{"formula": "MoTeSe(0001)", "sg": "R3m, rhombohedral", "xc": "r2SCAN+rVV10", "surface energy [J/m²]": 0.21}
{"formula": "MoSi7Se8S7Cl(100)", "sg": "P1, triclinic", "xc": "r2SCAN+rVV10", "surface energy [J/m²]": 0.11}
{"formula": "HfAl2Ge(001)", "sg": "I4/mmm, tetragonal", "xc": "DFT (r2SCAN)", "surface energy [J/m²]": 1.28}
{"formula": "NdNiO3(121)", "sg": "Pnma, orthorhombic", "xc": "DFT (r2SCAN)", "surface energy [J/m²]": 1.37}